Computed values

- PtNi4 in I4/m, neutral Pt vacancy, 30-atom cell, Ni-rich: HSE06 (remark: doubtful: it includes the strain energy of another functional's geometry) defect formation energy 0.08 eV
- Co3Mn in P-6m2, hexagonal, (11-20) surface, 3.7 Å slab: HSE06 (remark: doubtful: it includes the strain energy of another functional's geometry) surface energy 0.69 J m-2
- AsO6PbPt in P312, trigonal, neutral Li interstitial, 27-atom supercell: mTASK electronic DOS in a window of about ±0.4 eV centered on the Fermi energy 0.232 states/eV per atom
- CdMg2O3 in Cmc21, orthorhombic: r2SCAN me* 0.33 m_0
- Pb2S2SeSn in P-3m1, trigonal: r2SCAN (remark: doubtful: the gap is so narrow that the bands may be inverted) reciprocal of the direction-averaged inverse hole effective mass 0.094 m_0
- Ag2CaIn in Fm-3m, cubic, (110) surface, 7.3 Å slab: PBEsol (remark: doubtful) electronic DOS in a window of about ±0.2 eV centered on the Fermi energy 0.425 states/eV per atom
- PbSSnTe in P21/m, monoclinic: GW (G0W0@r²SCAN) computed minimum vertical band gap 0.740 eV
- Ag2SrTe2 in P-3m1, trigonal, (10-11) surface, 14.2 Å slab: LDA (remark: doubtful: it includes the strain energy of another functional's geometry) surface energy 0.32 J m-2
- ordered PbSe0.8Te0.2 in I4/mmm, tetragonal: PBEsol wavenumber of the lowest-lying optical phonon at the Brillouin zone centre (negative if imaginary) 18.81 cm⁻¹
- N5OY8 in Cmmm, orthorhombic: MACE-MPA-0 (machine-learned potential) polycrystalline transverse sound velocity 3.891 km/s, θD from elastic constants 498.5 K
- C4Nb3Y2 in C2/m, monoclinic: PET-OMAD-S (machine-learned potential) V/N 13.8 Å³/atom
- Cu2Si2Sr in I4/mmm, tetragonal, (100) surface, 8.3 Å slab: r2SCAN WF 3.85 eV